Calculated properties

| Crystal | Symmetry | System | measured | Theory | Calculated direct gap Eg,dir [eV] |
|---|---|---|---|---|---|
| CaAgOF | P4/nmm | keeping the PbAgOF lattice | - | PBE0@PBE | 1.938 |
| MoSSe | P-6m2 | - | - | HSE03 | 1.137 |
| TiGe | F-43m | - | - | PW91 | 0.250 |
| dolomite-type SrB2SnO6 | - | - | - | HSE06@PBE | 6.253 |
| AuI (aurous iodide) | P42/ncm | - | - | HSE06@PBE | 2.505 |
| thallium cesium scandium fluoride Tl2CsScF6 | I4/m | P = 4 GPa | - | LAK | 4.353 |
| HfSeTe | - | ultrathin sheet, +2.4% equibiaxial in-plane strain | - | GGA-PBE | 0.813 |
| TiGeO4 | Pmmm | uniaxially strained by +1% along [100] | - | GLLB-SC | 3.110 |
| copper gallium tungsten oxide CuGaW2O8 | P2 | biaxial ε∥ = +0.5%, (010) plane | - | GGA-PBE | 0.531 |
| wurtzite zinc monoxide | - | - | band gap 3.2 eV (300 K) | PBE0@PBE | 3.286 |
| LiTaO3 (lithium metatantalate) | Pm-3m | - | LiTaO3 (R3c): smallest direct gap 4.9 eV (298 K) | GW (G0W0 from LDA) | 4.748 |
| NaOH (caustic soda) | R3m | under +1.5% shear between [0001] and [11-20] | - | GGA-PBEsol | 3.384 |